Q: What does r2SCAN on r2SCAN+rVV10 geometries give for an isolated slab with 6 metal-atom layers built from bulk P42/nmc ZrO2 in the (001) orientation (hkl in the 3.6 × 3.6 × 5.2 Å cell setting, 1 HCl/26 Å² adsorbed on each face) (remark: not checked against measurements; the film left that phase as it relaxed, and what it became depends on the search; sensitive to the arrangement of H)?
A: The absolute value of the vacuum-level discontinuity across the film is 0.00 eV.

Task: estimate the LDA on r2SCAN+rVV10 geometries result for a free-standing (010) film of 6 cation layers cut from polar orthorhombic (Pca21) Hf0.5Zr0.5O2 (polar axis c, Hf and Zr in alternate planes, with 2 × (O replaced by NH) on each face per 27 Å² cell) (remark: not checked against measurements; sensitive to the arrangement of H).
Answer: absolute value of the vacuum-level discontinuity across the film 0.00 eV

Task: estimate the PBEsol on r2SCAN+rVV10 geometries result for a free-standing (111) slab of monoclinic (P21/c) HfO2 with 5 cation layers (substitutional NH on O sites, 2 per side per 49 Å² cell) (remark: not checked against measurements; sensitive to the arrangement of H).
Answer: absolute value of the vacuum-level discontinuity across the film 0.00 eV

Q: What does LDA on r2SCAN+rVV10 geometries give for a freestanding anatase-phase (I41/amd) TiO2 nanosheet with (001) faces and 6 cation layers (double-sided adsorption, 3 NH3 per side per (2×2) cell of 57 Å²) (remark: not checked against measurements; sensitive to the arrangement of H)?
A: The absolute value of the vacuum-level discontinuity across the film is 0.52 eV.

Task: estimate the r2SCAN+rVV10 result for a free-standing (01-12)-cut membrane of corundum-structured Al2O3 (R-3c) comprising 8 cationic layers (O exchanged for NH on both surfaces at 1 per 24 Å² each, indexed to lattice parameters 4.8, 4.8 and 13.0 Å) (remark: not checked against measurements; sensitive to the arrangement of H).
Answer: absolute value of the vacuum-level discontinuity across the film 0.00 eV and ΔIP vs. bare film (bulk VBM reference, mean of both surfaces) -0.34 eV